First-principles data

## ScV2Ni9 [P4/mmm]
r2SCAN results
formation energy: -0.25 eV/atom

## Sr2NiCu3Ge4 [P-4m2]
r2SCAN results
reflectance (450 nm): 35 %
reflectance (550 nm): 56 %
reflectance (633 nm): 64 %
reflectance (650 nm): 65 %

## C13H8AuN3S2 [C2]
r2SCAN+rVV10 results
hole mass (along b): 1.6 m_e

## FePd$_4$Cu [#65]
r2SCAN results
elastic constant (C44): 93.2 GPa
elastic constant (C55): 80.5 GPa
elastic constant (C66): 91.6 GPa